compound  method  remark  activation energy E_a (reference: reactants adsorbed separately) [eV]
MoO2I2* + H* → MoO2I* + HI* step on the (321) surface of Mo  RPBE//rev-vdW-DF2  only an estimate, as no saddle converged; the top lies below the separated reactants or products  1.95